| crystal | space group | system | theory | remark | ⁴⁵Sc quadrupolar coupling constant C_Q [MHz] |
|---|---|---|---|---|---|
| HfSiO4 | I41/amd | Sc on Hf's site, charge 0, spin 1/2, about C1 symmetry, nucleus: Sc with 8 O at 2.08 to 2.71 Å, part of the defect, 2.71 Å from the atom with the most spin | r²SCAN on HSE06 geometries | not checked against measurements; a lower, rearranged state exists | -20.3 |
| wurtzite aluminum nitride | P6₃mc | S_N–Sc_Al complex, charge 0, spin 1/2, about Cs symmetry, nucleus: Sc with 4 N at 2.05 to 2.46 Å and 1 S at 2.39 Å, part of the defect and with the most spin | PBEsol on HSE06 geometries | not checked against measurements | -21.5 |